formula & symmetry & theory & result \\
\hline
tetragonal V2WRu3 & No. 123 & DFT-r2SCAN & electrons per atom (filled shells, V 3d) 3.8; band centre from the Fermi level (filled shells, V 3d) -2.97 eV; electrons per atom (filled shells, W 5d) 4.8; band centre from the Fermi level (filled shells, W 5d) -2.94 eV; electrons per atom (filled shells, Ru 4d) 7.3; band centre from the Fermi level (filled shells, Ru 4d) -3.45 eV \\
tetragonal Zr10MnSb5 & No. 97 & DFT-r2SCAN & electrons per atom (filled shells, Sb 5p) 3.6; band centre from the Fermi level (filled shells, Sb 5p) -3.73 eV \\
orthorhombic LaMgCu5 & No. 62 & DFT-r2SCAN & electrons per atom (filled shells, La 5d) 2.8; band centre from the Fermi level (filled shells, La 5d) -2.55 eV; electrons per atom (filled shells, La 4f) 0.2; band centre from the Fermi level (filled shells, La 4f) -1.96 eV; electrons per atom (filled shells, Cu 3d) 9.8; band centre from the Fermi level (filled shells, Cu 3d) -3.10 eV \\
monoclinic KThF5 & No. 15 & DFT-r2SCAN & electrons per atom (filled shells, F 2p) 5.5; band centre from the valence band top (filled shells, F 2p) -1.21 eV \\
Tl2ReF7 & C2/c & DFT-r2SCAN & electrons per atom (filled shells, F 2p) 5.5; band centre from the valence band top (filled shells, F 2p) -4.84 eV \\
CsCaHCl2 & P4/mmm & r²SCAN+rVV10 & electrons per atom (filled shells, Cs 5p) 6.0; band centre from the valence band top (filled shells, Cs 5p) -7.77 eV; electrons per atom (filled shells, H 1s) 1.7; band centre from the valence band top (filled shells, H 1s) -0.82 eV; electrons per atom (filled shells, Cl 3p) 5.8; band centre from the valence band top (filled shells, Cl 3p) -3.06 eV \\
monoclinic SrPb2MnBr8 & No. 10 & r²SCAN+U+rVV10 & electrons per atom (filled shells, Pb 6s) 2.0; band centre from the valence band top (filled shells, Pb 6s) -6.52 eV; electrons per atom (filled shells, Pb 6p) 1.3; electrons per atom (filled shells, Mn 3d) 5.2; band centre from the valence band top (filled shells, Mn 3d) -3.33 eV; electrons per atom (filled shells, Br 4p) 5.6 \\
tetragonal C12H12Ag2N8Zn & No. 114 & r²SCAN+rVV10 & electrons per atom (filled shells, N 2p) 3.7; band centre from the valence band top (filled shells, N 2p) -4.87 eV; electrons per atom (filled shells, H 1s) 0.7; band centre from the valence band top (filled shells, H 1s) -6.99 eV \\
trigonal BaAgGaF6 & No. 149 & DFT-r2SCAN & electrons per atom (filled shells, Ag 4d) 10; band centre from the valence band top (filled shells, Ag 4d) -0.64 eV; electrons per atom (filled shells, Ba 5p) 5.9; band centre from the valence band top (filled shells, Ba 5p) -10.96 eV; electrons per atom (filled shells, Ga 4s) 0.4; band centre from the valence band top (filled shells, Ga 4s) -6.89 eV \\
cubic TiTaMo2 & No. 225 & DFT-r2SCAN & electrons per atom (filled shells, Ti 3d) 2.8; band centre from the Fermi level (filled shells, Ti 3d) -1.42 eV; electrons per atom (filled shells, Ta 5d) 4.0; band centre from the Fermi level (filled shells, Ta 5d) -1.98 eV; electrons per atom (filled shells, Mo 4d) 5.4; band centre from the Fermi level (filled shells, Mo 4d) -1.82 eV \\
tetragonal AcSbS & No. 129 & r²SCAN+rVV10 & electrons per atom (filled shells, S 3p) 4.6; band centre from the Fermi level (filled shells, S 3p) -3.12 eV \\
Si(NH3)2F4 & P21/c & r²SCAN+rVV10 & electrons per atom (filled shells, Si 3p) 0.8; band centre from the valence band top (filled shells, Si 3p) -3.88 eV; electrons per atom (filled shells, N 2p) 4.3; band centre from the valence band top (filled shells, N 2p) -3.85 eV; electrons per atom (filled shells, H 1s) 0.4; band centre from the valence band top (filled shells, H 1s) -4.90 eV \\
monoclinic La3NiCu & No. 12 & DFT-r2SCAN & electrons per atom (filled shells, Cu 3d) 9.7; band centre from the Fermi level (filled shells, Cu 3d) -3.32 eV \\
monoclinic NbV5Ga6 & No. 10 & DFT-r2SCAN & electrons per atom (filled shells, Nb 4d) 4.4; band centre from the Fermi level (filled shells, Nb 4d) -2.73 eV; electrons per atom (filled shells, V 3d) 3.9; band centre from the Fermi level (filled shells, V 3d) -2.04 eV; electrons per atom (filled shells, Ga 4s) 1.0; band centre from the Fermi level (filled shells, Ga 4s) -7.62 eV \\
tetragonal BeAl2Po4 & No. 82 & r²SCAN+rVV10 & electrons per atom (filled shells, Al 3p) 1.8; band centre from the valence band top (filled shells, Al 3p) -4.11 eV; electrons per atom (filled shells, Po 6p) 4.2; band centre from the valence band top (filled shells, Po 6p) -2.49 eV \\
rhombohedral K6ZnF12 & No. 148 & DFT-r2SCAN & electrons per atom (filled shells, K 3p) 6.0; band centre from the Fermi level (filled shells, K 3p) -10.48 eV; electrons per atom (filled shells, Zn 3d) 9.7; band centre from the Fermi level (filled shells, Zn 3d) -4.53 eV; electrons per atom (filled shells, F 2p) 5.6; band centre from the Fermi level (filled shells, F 2p) -2.12 eV \\
tetragonal TiRu4Ga3 & No. 139 & DFT-r2SCAN & electrons per atom (filled shells, Ti 3d) 2.7; band centre from the Fermi level (filled shells, Ti 3d) -2.29 eV; electrons per atom (filled shells, Ru 4d) 7.4; band centre from the Fermi level (filled shells, Ru 4d) -2.18 eV; electrons per atom (filled shells, Ga 4s) 1.0; band centre from the Fermi level (filled shells, Ga 4s) -7.39 eV \\
Zr4CoNiBi2 & Pm & DFT-r2SCAN & electrons per atom (filled shells, Bi 6s) 1.6; band centre from the Fermi level (filled shells, Bi 6s) -11.80 eV; electrons per atom (filled shells, Bi 6p) 3.7; band centre from the Fermi level (filled shells, Bi 6p) -3.48 eV \\
monoclinic Am4Cm6O19 & No. 8 & DFT-r2SCAN & electrons per atom (filled shells, Cm 5f) 6.9; band centre from the Fermi level (filled shells, Cm 5f) -1.76 eV; electrons per atom (filled shells, O 2p) 4.7; band centre from the Fermi level (filled shells, O 2p) -3.09 eV \\
triclinic C12H14Cl6N2Pu & No. 2 & r²SCAN+rVV10 & electrons per atom (filled shells, N 2p) 3.4; band centre from the valence band top (filled shells, N 2p) -6.99 eV; electrons per atom (filled shells, H 1s) 0.6; band centre from the valence band top (filled shells, H 1s) -5.92 eV; electrons per atom (filled shells, Pu 6d) 1.6; band centre from the valence band top (filled shells, Pu 6d) -2.33 eV \\
tetragonal Ti4CrBi2 & No. 140 & DFT-r2SCAN & electrons per atom (filled shells, Bi 6p) 3.8; band centre from the Fermi level (filled shells, Bi 6p) -2.78 eV \\
monoclinic Rb2PaOs3O12 & No. 5 & DFT-r2SCAN & electrons per atom (filled shells, Rb 4p) 6.0; band centre from the Fermi level (filled shells, Rb 4p) -10.67 eV; electrons per atom (filled shells, Pa 6d) 1.6; band centre from the Fermi level (filled shells, Pa 6d) -4.48 eV; electrons per atom (filled shells, Pa 5f) 1.5; band centre from the Fermi level (filled shells, Pa 5f) -2.88 eV \\
cubic MnRh5Se8 & No. 216 & DFT-r2SCAN & electrons per atom (filled shells, Mn 3d) 5.4; band centre from the valence band top (filled shells, Mn 3d) -3.13 eV; electrons per atom (filled shells, Rh 4d) 8.0; band centre from the valence band top (filled shells, Rh 4d) -2.54 eV; electrons per atom (filled shells, Se 4p) 4.4; band centre from the valence band top (filled shells, Se 4p) -3.76 eV \\
rhombohedral NaSbSeS & No. 160 & DFT-r2SCAN & electrons per atom (filled shells, Sb 5s) 2.0; band centre from the valence band top (filled shells, Sb 5s) -7.89 eV; electrons per atom (filled shells, Sb 5p) 2.3; electrons per atom (filled shells, Se 4p) 4.7; band centre from the valence band top (filled shells, Se 4p) -2.31 eV; electrons per atom (filled shells, S 3p) 4.8 \\
Bi2Cu2InO4S2 & I4/mmm & r²SCAN+rVV10 & electrons per atom (filled shells, Bi 6s) 1.7; band centre from the Fermi level (filled shells, Bi 6s) -9.33 eV; electrons per atom (filled shells, Bi 6p) 1.5; band centre from the Fermi level (filled shells, Bi 6p) -4.44 eV; electrons per atom (filled shells, Cu 3d) 9.6; band centre from the Fermi level (filled shells, Cu 3d) -2.45 eV \\
triclinic ZnCoGe2O6 & No. 2 & r²SCAN+U & electrons per atom (filled shells, Ge 4p) 1.0; band centre from the valence band top (filled shells, Ge 4p) -5.20 eV; electrons per atom (filled shells, O 2p) 5.1; band centre from the valence band top (filled shells, O 2p) -3.55 eV \\
monoclinic CdSbSe2Cl & No. 12 & r²SCAN+rVV10 & electrons per atom (filled shells, Cd 4d) 10; band centre from the valence band top (filled shells, Cd 4d) -8.05 eV; electrons per atom (filled shells, Sb 5s) 1.9; band centre from the valence band top (filled shells, Sb 5s) -8.17 eV; electrons per atom (filled shells, Sb 5p) 2.4; electrons per atom (filled shells, Se 4p) 4.7 \\
orthorhombic CeYbCuTe3 & No. 63 & r²SCAN+rVV10 & electrons per atom (filled shells, Cu 3d) 9.8; band centre from the valence band top (filled shells, Cu 3d) -3.02 eV; electrons per atom (filled shells, Te 5s) 1.6; band centre from the valence band top (filled shells, Te 5s) -11.77 eV; electrons per atom (filled shells, Te 5p) 4.5; band centre from the valence band top (filled shells, Te 5p) -3.36 eV \\
triclinic C10H14Cd2Cl4CuN4O8 & No. 2 & r²SCAN+rVV10 & electrons per atom (filled shells, O 2p) 4.9; band centre from the valence band top (filled shells, O 2p) -4.29 eV; electrons per atom (filled shells, N 2p) 3.2; band centre from the valence band top (filled shells, N 2p) -5.18 eV; electrons per atom (filled shells, H 1s) 0.5; band centre from the valence band top (filled shells, H 1s) -6.99 eV \\
orthorhombic CsGdZnSe3 & No. 63 & r²SCAN+rVV10 & electrons per atom (filled shells, Cs 5p) 6.0; band centre from the valence band top (filled shells, Cs 5p) -7.86 eV; electrons per atom (filled shells, Gd 5d) 1.9; electrons per atom (filled shells, Gd 4f) 7.1; band centre from the valence band top (filled shells, Gd 4f) -4.33 eV; electrons per atom (filled shells, Zn 3d) 10 \\
tetragonal NbNi12Sb3 & No. 123 & DFT-r2SCAN & electrons per atom (filled shells, Nb 4d) 4.3; band centre from the Fermi level (filled shells, Nb 4d) -3.76 eV; electrons per atom (filled shells, Ni 3d) 8.9; band centre from the Fermi level (filled shells, Ni 3d) -2.19 eV; electrons per atom (filled shells, Sb 5s) 1.6; band centre from the Fermi level (filled shells, Sb 5s) -11.12 eV \\
tetragonal Nb2WGa2 & No. 127 & DFT-r2SCAN & electrons per atom (filled shells, Ga 4p) 2.3; band centre from the Fermi level (filled shells, Ga 4p) -3.48 eV \\